orthorhombic BaSBr (Immm) / DFT-r2SCAN / calculated VBM–CBM gap 2.8 eV
tetragonal CuCd<sub>2</sub>GaSe<sub>4</sub> (I-42m) / DD-RSH-CAM with spin-orbit coupling / calculated VBM–CBM gap 1.8 eV
monoclinic Ag<sub>7</sub>TaS<sub>6</sub> (Pc) / DFT-HSE06 / calculated VBM–CBM gap 1.7 eV
LiLaSe2 (P21/c) / DFT-HSE06 / calculated VBM–CBM gap 2.2 eV
verneite (Na<sub>2</sub>Ca<sub>3</sub>Al<sub>2</sub>F<sub>14</sub>) / DFT-HSE06 / calculated VBM–CBM gap 9.7 eV
monoclinic Zn<sub>2</sub>Ta<sub>2</sub>VO<sub>8</sub> (C2/c) / DFT-HSE06 / calculated VBM–CBM gap 2.4 eV
ZrSnSe4 (Imm2) / DFT-HSE06 / calculated VBM–CBM gap 0.9 eV
kesterite Cu<sub>2</sub>BeSnSe<sub>4</sub> / an optimally tuned hybrid with spin-orbit coupling / calculated VBM–CBM gap 1.1 eV
tetragonal Ga<sub>4</sub>GeSb<sub>2</sub>Te (I-42m) / DFT-HSE06 / calculated VBM–CBM gap 0.9 eV
Gd7Ir2Te2 (Imm2) / r2SCAN+rVV10 / calculated VBM–CBM gap 0.0 eV
monoclinic Ca<sub>8</sub>In<sub>15</sub>SbO<sub>32</sub> (Cm), spin-restricted / r2SCANh / calculated VBM–CBM gap 2.1 eV
monoclinic ScSbTe<sub>3</sub> (P2<sub>1</sub>/m) / r2SCAN+rVV10 / calculated VBM–CBM gap 0.7 eV
Ir2OsTe8 (P-1) / r2SCAN+rVV10 / calculated VBM–CBM gap 0.0 eV
tetragonal MgCdSi<sub>2</sub>P<sub>4</sub> (I-4) / HSE06 with spin-orbit coupling / calculated VBM–CBM gap 2.1 eV
tetragonal Pa<sub>3</sub>Al (I4/mmm) / DFT-r2SCAN / calculated VBM–CBM gap 0.0 eV
orthorhombic bismuth fluoride / an optimally tuned hybrid with spin-orbit coupling / calculated VBM–CBM gap 6.8 eV